isotropic Eliashberg theory in r²SCAN run on La3Pd4 (R-3) finished: r2SCAN superconducting transition temperature from isotropic Eliashberg theory including any spin-orbit correction = 0.6 K
Eliashberg theory (on r²SCAN's linear response, with PBEsol's spin-orbit correction) run on Th3IrSe2 (Immm), spin-orbit: if heavy finished: r2SCAN superconducting transition temperature from isotropic Eliashberg theory including any spin-orbit correction = 0.0 K, anisotropic Migdal–Eliashberg critical temperature T_c (r²SCAN, SOC-corrected where applicable) = 0.0 K, electron-phonon coupling parameter λ_el-ph = 0.34, logarithmic average phonon frequency ω_log = 9.9 meV, Sommerfeld coefficient γ (r2SCAN, SOC-corrected where applicable) = 12.85 mJ/(mol K²), λ⟨ω²⟩ (r2SCAN, with any SOC correction) = 45 meV²
isotropic Eliashberg theory in r²SCAN run on Sc5Rh15B (P4/mmm) finished: r2SCAN superconducting transition temperature from isotropic Eliashberg theory including any spin-orbit correction = 0.9 K
isotropic Eliashberg theory in r²SCAN run on Al8Ag (I4/mmm) finished: r2SCAN superconducting transition temperature from isotropic Eliashberg theory including any spin-orbit correction = 0.3 K
isotropic Eliashberg theory in r²SCAN run on Nb2CuCS2 (P3m1) finished: r2SCAN superconducting transition temperature from isotropic Eliashberg theory including any spin-orbit correction = 3.2 K
isotropic Eliashberg theory in r²SCAN run on LaRh3B2 (P6/mmm), spin-orbit: if heavy finished: r2SCAN superconducting transition temperature from isotropic Eliashberg theory including any spin-orbit correction = 6.1 K
isotropic Eliashberg theory in r²SCAN run on D023-Ga3Zr finished: r2SCAN superconducting transition temperature from isotropic Eliashberg theory including any spin-orbit correction = 0.0 K
isotropic Eliashberg theory in r²SCAN run on Ru2LiSi (Fm-3m) finished: r2SCAN superconducting transition temperature from isotropic Eliashberg theory including any spin-orbit correction = 5.9 K
isotropic Eliashberg theory in r²SCAN run on orthorhombic Ni2Si finished: r2SCAN superconducting transition temperature from isotropic Eliashberg theory including any spin-orbit correction = 0.0 K
isotropic Eliashberg theory in r²SCAN run on Ti3B4 (Immm) finished: r2SCAN superconducting transition temperature from isotropic Eliashberg theory including any spin-orbit correction = 0.0 K
isotropic Eliashberg theory in r²SCAN run on In3S4 (Fd-3m) finished: r2SCAN superconducting transition temperature from isotropic Eliashberg theory including any spin-orbit correction = 12.4 K
isotropic Eliashberg theory in r²SCAN run on CaPdIn (P-62m), spin-orbit: if heavy finished: r2SCAN superconducting transition temperature from isotropic Eliashberg theory including any spin-orbit correction = 0.8 K
isotropic Eliashberg theory in r²SCAN run on Zr3YN4 (Cmmm), spin-orbit: if heavy finished: r2SCAN superconducting transition temperature from isotropic Eliashberg theory including any spin-orbit correction = 7.2 K
Eliashberg theory (on r²SCAN's linear response, with PBEsol's spin-orbit correction) run on ZnBe3Ta2 (R-3m), spin-orbit: if heavy finished: r2SCAN superconducting transition temperature from isotropic Eliashberg theory including any spin-orbit correction = 0.0 K, anisotropic Migdal–Eliashberg critical temperature T_c (r²SCAN, SOC-corrected where applicable) = 0.0 K, electron-phonon coupling parameter λ_el-ph = 0.30, Allen-Dynes logarithmic average frequency ω_ln (r2SCAN, any SOC correction included) = 23.7 meV, Sommerfeld coefficient γ (r2SCAN, SOC-corrected where applicable) = 7.02 mJ/(mol K²), λ⟨ω²⟩ (r2SCAN, with any SOC correction) = 329 meV²
isotropic Eliashberg theory in r²SCAN run on CaPdIn4 (Cmcm) finished: r2SCAN superconducting transition temperature from isotropic Eliashberg theory including any spin-orbit correction = 0.0 K
isotropic Eliashberg theory in r²SCAN run on Sc4GeS3 (Cmmm), spin-orbit: if heavy finished: r2SCAN superconducting transition temperature from isotropic Eliashberg theory including any spin-orbit correction = 0.1 K
isotropic Eliashberg theory in r²SCAN run on Ga3Cu5Sc2 (Cmc2_1) finished: r2SCAN superconducting transition temperature from isotropic Eliashberg theory including any spin-orbit correction = 0.0 K
isotropic Eliashberg theory in r²SCAN run on Ru2CaGe2 (I4/mmm) finished: r2SCAN superconducting transition temperature from isotropic Eliashberg theory including any spin-orbit correction = 0.0 K
isotropic Eliashberg theory in r²SCAN run on AgRh2La6 (P-31m) finished: r2SCAN superconducting transition temperature from isotropic Eliashberg theory including any spin-orbit correction = 3.0 K
isotropic Eliashberg theory in r²SCAN run on Pd2Ge (I4/mmm) finished: r2SCAN superconducting transition temperature from isotropic Eliashberg theory including any spin-orbit correction = 0.0 K
isotropic Eliashberg theory in r²SCAN run on Nb2Si (I4/mcm) finished: r2SCAN superconducting transition temperature from isotropic Eliashberg theory including any spin-orbit correction = 0.3 K
isotropic Eliashberg theory in r²SCAN run on ZnAgSr3 (P2_1/m) finished: r2SCAN superconducting transition temperature from isotropic Eliashberg theory including any spin-orbit correction = 0.0 K
isotropic Eliashberg theory in r²SCAN run on Zn15Nd2Ge2 (R-3m) finished: r2SCAN superconducting transition temperature from isotropic Eliashberg theory including any spin-orbit correction = 0.3 K
isotropic Eliashberg theory in r²SCAN run on Nb2ZrC3 (P-3m1), spin-orbit: if heavy finished: r2SCAN superconducting transition temperature from isotropic Eliashberg theory including any spin-orbit correction = 8.4 K